Computed values

formula & system & functional & remark & result \\
\hline
sp²-hybridized amorphous BN & reaction B-N + HCl → B-Cl + H-N of one molecule with one B-N bond, single reaction site picked for a low TS: breaking bond 1.44 Å, first shell of attacked B 3 N, first shell of leaving N 3 B, angles to the bond at leaving atom 106° and 112° & r²SCAN+rVV10 & this method missed its lab check on reaction energies; the glass is a bond-switching model & free energy of reaction (each gas at 1 bar, 25 °C) -0.73 eV; free energy of reaction (each gas at 1 bar, 400 °C) -0.16 eV; free energy of reaction (each gas at 1 bar, 900 °C) 0.58 eV \\
amorphous InGaZnO4 & reaction Ga-O + H2O → Ga-OH + H-O of one molecule with one Ga-O bond, at one 1.91 Å bond picked for a low transition state, with the attacked Ga bonded to 5 O, and the leaving O to 2 Ga and 1 In at angles of 104° and 105° to the bond & r²SCAN+rVV10 & this method missed its lab check on reaction energies; a learned potential made the glass; other bonds change too; the search is unsure in glasses with a metal & free energy of reaction (each gas at 1 bar, 25 °C) -0.09 eV; free energy of reaction (each gas at 1 bar, 400 °C) 0.57 eV; free energy of reaction (each gas at 1 bar, 900 °C) 1.42 eV \\
Si₃₀B₈O₇₂ model of borosilicate glass with four B for every 15 Si & reaction Si-O + NH3 → Si-NH2 + H-O of one molecule with one Si-O bond, at one 1.63 Å bond picked for a low transition state and for a low product, with the attacked Si bonded to 4 O, and the leaving O to 1 B and 1 Si at an angle of 137° to the bond & r²SCAN+rVV10 & this method missed its lab check on reaction energies; the glass is a bond-switching model & free energy of reaction (each gas at 1 bar, 25 °C) 0.21 eV; free energy of reaction (each gas at 1 bar, 400 °C) 0.84 eV; free energy of reaction (each gas at 1 bar, 900 °C) 1.63 eV \\
non-crystalline GeS₂ & reaction S-S + HCl → S-Cl + H-S of one molecule with one S-S bond, d(S–S) = 2.06 Å for a single typical bond, attacked S: 1 S, 1 Ge, leaving S: 1 S, 1 Ge, 94° to the bond & r²SCAN+rVV10 & this method missed its lab check on reaction energies; a learned potential made the glass & free energy of reaction (each gas at 1 bar, 25 °C) 0.78 eV; free energy of reaction (each gas at 1 bar, 400 °C) 1.27 eV; free energy of reaction (each gas at 1 bar, 900 °C) 1.89 eV \\
amorphous GeSe2 & reaction Se-Se + HBr → Se-Br + H-Se of one molecule with one Se-Se bond, at one 2.41 Å bond picked for a low transition state, with the attacked Se bonded to 1 Ge and 1 Se, and the leaving Se to 1 Ge and 1 Se at an angle of 86° to the bond & r²SCAN+rVV10 & this method missed its lab check on reaction energies; a learned potential made the glass & free energy of reaction (each gas at 1 bar, 25 °C) 1.07 eV; free energy of reaction (each gas at 1 bar, 400 °C) 1.59 eV; free energy of reaction (each gas at 1 bar, 900 °C) 2.25 eV \\
non-crystalline La₂Si₂O₇ & reaction Si-O + HCl → Si-Cl + H-O of one molecule with one Si-O bond, for one representative 1.66 Å Si–O bond, attacked Si coordinated by 4 O, leaving O by 2 Si, Si–O–Si angle 118° & r²SCAN+rVV10 & this method missed its lab check on reaction energies; a learned potential made the glass; other bonds change too; the search is unsure in glasses with a metal; the molecule splits at another bond first & free energy of reaction (each gas at 1 bar, 25 °C) 1.87 eV; free energy of reaction (each gas at 1 bar, 400 °C) 2.48 eV; free energy of reaction (each gas at 1 bar, 900 °C) 3.27 eV \\
non-crystalline Ta₃N₅ & reaction Ta-N + HBr → Ta-Br + H-N of one molecule with one Ta-N bond, single site chosen for a low-energy product: bond length 1.94 Å, Ta under attack bound to 5 N, departing N bound to 3 Ta with angles of 100° and 102° to that bond & r²SCAN+rVV10 & this method missed its lab check on reaction energies; a learned potential made the glass; other bonds change too; the search is unsure in glasses with a metal; the molecule falls apart with no barrier; the attacked bond doesn't fully break & free energy of reaction (each gas at 1 bar, 25 °C) 0.00 eV; free energy of reaction (each gas at 1 bar, 400 °C) 0.62 eV; free energy of reaction (each gas at 1 bar, 900 °C) 1.42 eV \\
non-crystalline Hf₂Si₂O₅N₂ & reaction Si-O + NH3 → Si-NH2 + H-O of one molecule with one Si-O bond, for cleavage of one typical 1.59 Å bond between the Si under attack (bound to 4 O) and the departing O (bound to 1 Si and 1 Hf, bond angle 129°) & r²SCAN+rVV10 & this method missed its lab check on reaction energies; a learned potential made the glass; other bonds change too; the search is unsure in glasses with a metal & free energy of reaction (each gas at 1 bar, 25 °C) 1.28 eV; free energy of reaction (each gas at 1 bar, 400 °C) 1.96 eV; free energy of reaction (each gas at 1 bar, 900 °C) 2.82 eV \\
hydrogenated a-SiC containing 42 atom % H (Si₄₀C₄₄H₆₀ supercell) & reaction Si-C + CH3OH → Si-OCH3 + H-C of one molecule with one Si-C bond, one Si–C bond (1.88 Å, chosen for a low saddle-point energy), Si under attack 4-fold coordinated by C, leaving C 4-fold by Si at 85°, 119° and 137° to the bond & r²SCAN+rVV10 & this method missed its lab check on reaction energies; the glass is a bond-switching model; other bonds change too; the attacked bond doesn't fully break & free energy of reaction (each gas at 1 bar, 25 °C) 1.47 eV; free energy of reaction (each gas at 1 bar, 400 °C) 2.16 eV; free energy of reaction (each gas at 1 bar, 900 °C) 3.02 eV \\
non-crystalline SrTiO₃ & reaction Ti-O + H2 → Ti-H + H-O of one molecule with one Ti-O bond, one representative bond, r = 1.74 Å, attacked atom Ti (neighbors O ×5), leaving atom O (neighbors Ti ×1, Sr ×3, angles to the bond 111°/127°/142°) & r²SCAN+rVV10 & this method missed its lab check on reaction energies; a learned potential made the glass; other bonds change too; the search is unsure in glasses with a metal; reducing the cations instead may be far more favourable; the attacked bond doesn't fully break & free energy of reaction (each gas at 1 bar, 25 °C) 1.26 eV; free energy of reaction (each gas at 1 bar, 400 °C) 1.76 eV; free energy of reaction (each gas at 1 bar, 900 °C) 2.43 eV \\
amorphous SiBCN with 8 at.% H (Si₂₈B₂₄N₅₄C₈H₁₀ model) & reaction Si-N + HBr → Si-Br + H-N of one molecule with one Si-N bond, at one Si–N bond (1.78 Å) chosen for its low-lying transition state, where the attacked Si has 3 N and 1 C neighbors and the leaving N has 3 Si, at 107° and 119° to the bond & r²SCAN+rVV10 & this method missed its lab check on reaction energies; the glass is a bond-switching model; other bonds change too; this glass's gap and easiest reactions may be those of defects; the molecule splits at another bond first; the attacked bond doesn't fully break & free energy of reaction (each gas at 1 bar, 25 °C) -0.04 eV; free energy of reaction (each gas at 1 bar, 400 °C) 0.55 eV; free energy of reaction (each gas at 1 bar, 900 °C) 1.30 eV \\
hydrogenated amorphous silicon carbonitride (SiCN:H) with 21% H (modelled as Si46N32C26H28) & reaction Si-H + H2 → Si-H + H2 of one molecule with one Si-H bond, at one 1.46 Å bond picked as typical, with the attacked Si bonded to 1 H and 3 N, and the leaving H to 1 Si & r²SCAN+rVV10 & this method missed its lab check on reaction energies; the glass is a bond-switching model; this glass's gap and easiest reactions may be those of defects; an exchange, so it measures only a rearrangement of the glass & free energy of reaction (each gas at 1 bar, with the by-product removed to the gas, 25 °C) 0.00 eV; free energy of reaction (each gas at 1 bar, with the by-product removed to the gas, 400 °C) 0.00 eV; free energy of reaction (each gas at 1 bar, with the by-product removed to the gas, 900 °C) 0.00 eV \\
a-Si:H supercell of composition H₁₂Si₁₀₈ (hydrogen atomic fraction 10%) & reaction Si-H + HCl → Si-Cl + H2 of one molecule with one Si-H bond, one bond, 1.49 Å, low-TS site, attacked Si: H 1.49 Å, Si 2.34 Å, Si 2.36 Å, Si 2.37 Å, leaving H: 1 Si & r²SCAN+rVV10 & this method missed its lab check on reaction energies; a learned potential made the glass; some cells of the glass have a lower form & free energy of reaction (each gas at 1 bar, with the by-product removed to the gas, 25 °C) 0.11 eV; free energy of reaction (each gas at 1 bar, with the by-product removed to the gas, 400 °C) 0.21 eV; free energy of reaction (each gas at 1 bar, with the by-product removed to the gas, 900 °C) 0.33 eV \\
non-crystalline Al₃O₃N & reaction Al-O + NH3 → Al-NH2 + H-O of one molecule with one Al-O bond, at one Al–O bond (1.98 Å) chosen for its low-lying transition state, where the attacked Al has 4 O and 1 N neighbors and the leaving O has 3 Al, at 89° and 138° to the bond & r²SCAN+rVV10 & this method missed its lab check on reaction energies; a learned potential made the glass; other bonds change too; the search is unsure in glasses with a metal; the attacked bond doesn't fully break & free energy of reaction (each gas at 1 bar, 25 °C) 1.03 eV; free energy of reaction (each gas at 1 bar, 400 °C) 1.67 eV; free energy of reaction (each gas at 1 bar, 900 °C) 2.49 eV \\
non-crystalline LaAlO₃ & reaction Al-O + H2O → Al-OH + H-O of one molecule with one Al-O bond, one representative bond, r = 1.75 Å, attacked atom Al (neighbors O ×4), leaving atom O (neighbors Al ×2, La ×2, angles to the bond 85°/121°/126°) & r²SCAN+rVV10 & this method missed its lab check on reaction energies; a learned potential made the glass; other bonds change too; the search is unsure in glasses with a metal & free energy of reaction (each gas at 1 bar, 25 °C) 0.75 eV; free energy of reaction (each gas at 1 bar, 400 °C) 1.41 eV; free energy of reaction (each gas at 1 bar, 900 °C) 2.25 eV \\
non-crystalline GeSe & reaction Ge-Se + CH3OH → Ge-OCH3 + H-Se of one molecule with one Ge-Se bond, at one 2.58 Å bond picked as typical, with the attacked Ge bonded to 2 Se and 1 Ge, and the leaving Se to 3 Ge at angles of 92° and 93° to the bond & r²SCAN+rVV10 & this method missed its lab check on reaction energies; a learned potential made the glass; other bonds change too; includes a lasting rearrangement of the glass & free energy of reaction (each gas at 1 bar, 25 °C) 2.38 eV; free energy of reaction (each gas at 1 bar, 400 °C) 3.09 eV; free energy of reaction (each gas at 1 bar, 900 °C) 3.97 eV \\